{"compound": "hydroxylated monoclinic HfO2(-111), with 2.3 terminal OH and 2.3 bridging OH per nm²", "system": "band of the bend of OH bonded to Hf (one mode per cell) at the reacting site before the step O-H* + Hf(OMe)4 → O-Hf(OMe)3* + MeOH, 1.3 nm² cell", "method": "r2SCAN+rVV10", "remark": "such values missed their lab check in r2SCAN+rVV10", "harmonic wavenumber [cm-1]": 693}
{"compound": "otherwise H-covered Si(001)-2×1", "system": "band of the symmetric C-H stretch of CH3 bonded to Ge (one mode per cell) at the reacting site after the step SiH3CH3(g) → SiH3* + CH3* (at neighbouring atoms of two dimers in one row (bare Ge and bare Ge)), 2.4 nm² cell", "method": "rev-vdW-DF2", "remark": "the product may have lower forms", "harmonic wavenumber [cm-1]": 2945}
{"compound": "α-cristobalite SiO₂(101) slab bearing 4.9 single silanols (≡Si-OH) per square nanometer of surface", "system": "band of the Si-O stretch of OH bonded to Si (mixed with the motion of the slab's own bonds; 2 modes per cell) at the reacting site before the step Hf-O-H* + SiCl4 → Hf-O-SiCl3* + HCl (earlier: HfCl4 binds at O-H and loses Cl as HCl, then H2O replaces the grafted group's Cl with OH, releasing HCl (three times)), simulation cell of 1.6 nm²", "method": "DFT-PBEsol", "remark": "such values missed their lab check in r2SCAN+rVV10", "harmonic wavenumber (intensity-weighted mean) [cm-1]": 942}
{"compound": "β-Si₃N₄(0001) functionalized with NH₂ at 6.0/nm² and NH at 6.0/nm²", "system": "band of the N-H stretch of weakly hydrogen-bonded NH bonded to two Si (mixed with the N-H stretch of hydrogen-bonded NH bonded to two Si; one mode per cell) at the reacting site after the step Mo(CO)6 → Mo(CO)5* + CO, simulation cell of 1.5 nm²", "method": "DFT-PBEsol", "remark": "such values missed their lab check in r2SCAN+rVV10; the product may have lower forms", "harmonic wavenumber [cm-1]": 3353}